Simulation summary

[r²SCAN+rVV10] melt-quenched amorphous antimony-tellurium-selenium (41 at.% Sb, 31 at.% Te and 28 at.% Se) (remark: a learned potential made the glass; this method failed its lab check; its conductivities tend to be low): Allen–Feldman thermal conductivity κAF at 300 K = 0.177 W/(m K), thermal diffusivity α at 300 K = 0.144 mm²/s
[r²SCAN+rVV10] amorphous Ge29Sb20Te51 (remark: a learned potential made the glass; this method failed its lab check; its conductivities tend to be low): Allen–Feldman thermal conductivity κAF at 300 K = 0.155 W/(m K), thermal diffusivity α at 300 K = 0.125 mm²/s